Ge3La7Se5Y [#160] by PET-OMat-S (machine-learned potential) → formation energy -1.61 eV per atom
AsGa6P5 [#157], tin dopant on a phosphorus site (Sn_{P}) (site 2 of 2), on 1 of 15 sublattice sites by hybrid DFT (HSE06) → computed widest gap near the Fermi level 1.379 eV, computed gap between filled and empty levels 0.000 eV
(10-11) Ag2Cu2In surface [#166], thickness t = 10.0 Å by DFT (LDA) → density of states within about 0.2 eV of the Fermi level 0.291 states/eV per atom
BaScAu [P4/nmm], (100) surface, 7.2 Å film by hybrid DFT (HSE06) → density of states within about 0.2 eV of the Fermi level 0.961 states/eV per atom
(010) double perovskite La2MgO6Zr surface, thickness t = 5.8 Å by DFT-PBEsol → computed band gap 3.21 eV
(11-20) CuGeSr surface [#187], thickness t = 12.5 Å by PET-MAD-S 1.6 (machine-learned potential) → surface energy 0.97 J/m²
high-pressure clinoenstatite (MgO3Si) [#15], antimony dopant on a silicon site (Sb_{Si}), on 1 of 12 sublattice sites by LAK (remark: doubtful: it includes the strain energy of another functional's geometry) → substitution energy 6.56 eV
ordered In1.5Ga0.5O3 [#148], zinc dopant on a gallium site (Zn_{Ga}) (site 2 of 2), on 1 of 4 sublattice sites by DFT (r2SCAN) → net spin moment of the cell 1 μB, largest spin moment on one atom 0.125 μB
(110) RuSn4 surface [#68], thickness t = 8.2 Å by DFT-PBEsol (remark: doubtful) → density of states within about 0.2 eV of the Fermi level 0.656 states/eV per atom
(101) NiRu4Y5 surface [#123], thickness t = 13.2 Å by DFT-PBEsol → density of states within about 0.2 eV of the Fermi level 0.710 states/eV per atom
Pb2SrTe3 [#12], bismuth dopant on a lead site (Bi_{Pb}), on 1 of 10 sublattice sites by optB88-vdW (remark: doubtful: it includes the strain energy of another functional's geometry) → substitution energy 1.23 eV
AuCsPRb [P2₁/m, monoclinic], potassium-for-rubidium substitution, 1 in 8 by DFT-PBEsol → substitution energy -0.01 eV
Al16Ru7Ti6 [#225], neutral ruthenium vacancy defect (v_{Ru}) (site 2 of 2), pure-element reservoirs, 29-atom supercell by DFT (LDA) (remark: doubtful: it includes the strain energy of another functional's geometry) → formation energy 2.19 eV
Ge2O7SnZr [#5], neutral tin self-interstitial (Sn_{i}), pure-element reservoirs, 33-atom supercell by DFT-PBEsol → formation energy 3.11 eV
GaRh7 [#225], neutral boron interstitial (B_{i}), gallium-rich, 32 atoms/cell by SevenNet-0 (machine-learned potential) → formation energy -0.31 eV
(100) BeCdSe2 surface [#31], thickness t = 7.8 Å by mTASK → computed band gap 3.73 eV
Sr2CoAuN [P4/mmm], neutral Co-on-Au antisite, 30-atom cell by DFT (r2SCAN) (remark: doubtful: the cells may be in different spin or electronic states, so their differences needn't come from the stated change) → density of states within about 0.4 eV of the Fermi level 0.440 states/eV per atom
Tl2ZrSe3 [P21/m], neutral Ar interstitial, 24-atom cell, from the pure elements by OFR2 (remark: doubtful: it includes the strain energy of another functional's geometry) → formation energy 1.54 eV
GdPd2Si3 [P6/mmm] by DFT (r2SCAN) → density of states within about 0.4 eV of the Fermi level 0.368 states/eV per atom, spin polarisation near the Fermi level -1.30 %, shear modulus (Hill average) 37.52 GPa, Young's modulus (Hill average) 103.1 GPa, elastic constant C11 181.9 GPa, elastic constant C12 122.5 GPa
AlCuTe2 [#6], two-dimensional structure, 1 layer thick by r²SCAN+D3(BJ)+SOC → formation energy -0.24 eV per atom
Au6Ba2PdSi [#166] by hybrid DFT (HSE06) → density of states within about 0.2 eV of the Fermi level 0.353 states/eV per atom
Al12Ga3Zn [#123], neutral nitrogen interstitial (N_{i}), pure-element reservoirs, 32-atom supercell by SevenNet-0 (machine-learned potential) → formation energy -0.65 eV
Mg6ZnGa [C2/m] by vdW-DF-cx → density of states within about 0.4 eV of the Fermi level 0.393 states/eV per atom
NiPSe3 [#12] by rVV10 (remark: not the ground state) → magnetic moment 0.34 μB per atom
HfZrSnS6 [R3], sheet, 1 layer by SevenNet-l3i5+D3(BJ) (machine-learned potential) → formation energy -1.17 eV per atom
Cu3Au-type Pt3Sn, silicon dopant on a tin site (Si_{Sn}), Si doping level: 25% by DFT (r2SCAN) → mean distance from the doped site to its 12 nearest neighbours 2.828 Å, change in volume per atom -1.563 %
S7SeSn3Zr [#156] by DD-RSH-CAM → computed widest gap near the Fermi level 1.597 eV, computed gap between filled and empty levels 1.597 eV
GaIn2SeTe2 [#107], neutral tellurium vacancy defect (v_{Te}) (next to 1 Ga and 5 In), pure-element reservoirs, 30-atom supercell by DFT-PBEsol → formation energy 1.03 eV
Ir3PtSi4Zr2 [#115], neutral zirconium self-interstitial (Zr_{i}), supercell of 30 atoms by vdW-DF2 → density of states within about 0.4 eV of the Fermi level 0.423 states/eV per atom
PbSnTe2 [#38], two-dimensional structure, 2 layers thick by DFT (LDA) (remark: doubtful) → ionization energy 4.08 eV
Y3IrRhPtZn3 [P3], Co substituting for Rh, 1 in 6 by HISS → density of states within about 0.4 eV of the Fermi level 0.439 states/eV per atom
hexagonal GaO3Y [#185], lead dopant on a gallium site (Pb_{Ga}), on 1 of 6 sublattice sites by hybrid DFT (HSE06) → computed widest gap near the Fermi level 1.655 eV, computed gap between filled and empty levels 0.876 eV, net spin moment of the cell 1 μB, largest spin moment on one atom 0.248 μB